Calculated properties

1. Mg2NiAl [P6_3/mmc], ε_[1-100] = +0.75%, uniaxial: DFT-r2SCAN volume 17 Å^3/atom
2. CaAg2PbSSe3 [P1], 0.5 GPa: DFT-PBEsol volume 24 Å^3/atom
3. MgCdMn2Te4 [R3m]: DFT-r2SCAN (remark: not the ground state) volume 33 Å^3/atom
4. MoCr3Al2C2 [P3m1]: DFT-r2SCAN volume 12 Å^3/atom
5. HfMn2AsP [P4/nmm]: MACE-MPA-0 (machine-learned potential) volume 14 Å^3/atom
6. ScAu2Zn [Fm-3m]: DFT-HSE06 volume 18 Å^3/atom
7. HfZr2Cu [P4/mmm]: MS-PBEl volume 20 Å^3/atom
8. FeSbO4 [I4_1md]: DFT-HSE06 volume 11 Å^3/atom
9. MoCu2 [I4/mmm]: MS2 volume 13 Å^3/atom
10. Hf5Au3 [P4/mmm]: MACE-MPA-0 (machine-learned potential) volume 20 Å^3/atom
11. PtN2O2 [R-3m], ε_[1-100] = -2.4%, uniaxial: r2SCAN+D3(BJ) volume 13 Å^3/atom
12. InGa7Te2Se6 [P3m1], 4 GPa: BEEF-vdW volume 25 Å^3/atom